Computed values

* Co2Ni3Cu2 (Cm), under uniaxial strain of +1.6% in the [001] direction: GGA-PBEsol distance from Cu to its farthest first-shell neighbor 2.575 Å, ⟨ε⊥⟩ -0.543 %